{"compound": "Ti2AlN", "space_group": "P63/mmc", "system": "iron interstitial (Fe_i)", "method": "optB86b-vdW on r2SCAN geometries", "local magnetic moment on Fe [μB]": 0.9}
{"compound": "divanadium nitride", "space_group": "P-31m", "system": "Fe_i diffusion", "method": "optB86b-vdW on r2SCAN geometries", "magnetic moment of Fe at the transition state [μB]": 0}
{"compound": "ScAl", "space_group": "Pm-3m", "system": "vacancy-assisted iron migration, replacing aluminum, with an aluminum-site vacancy as its partner", "method": "PBEsol on r2SCAN geometries", "magnetic moment of Fe in the lowest-energy state [μB]": 0}